DFT results

Formula, Symmetry, Case, Method, Remark, Result
"bare Si(100), with buckled dimers (p(2×2))", -, "band of the N-C stretch of CH2 bonded to C and N (mixed with the rock of CH3 bonded to C; the lower in wavenumber of 2 such; 2 modes per cell) at the reacting site after the step Hf(NEtMe)4 → Hf(NEtMe)3* + NEtMe*, 1.2 nm² cell", r²SCAN+rVV10, the product may have lower forms, harmonic band position averaged over modes with intensities as weights 856 cm-1; harmonic wavenumber after deuteration (H → D) 728 cm-1
α-quartz SiO2, P3221, "Mg on Si's site next to N on O's site, charge +2, C1 symmetry, local vibrational mode: the only one, mainly a stretch of O-N", RPBE at r²SCAN's lattice, "its lab check passed, but had no case like this; may lie within the host's longitudinal optical band", harmonic frequency 1288 cm-1